Calculated properties

With MGGAC, we obtain for the (110) face of cubic CrMnNb₂ in Fm3̄m (d_slab = 8.6 Å) a vacuum work function of 4.55 eV.

With HSE12s, we obtain for the (112̄0) face of trigonal CN₃Nb₃W in P3m1 (d_slab = 5.9 Å) a vacuum work function of 4.25 eV.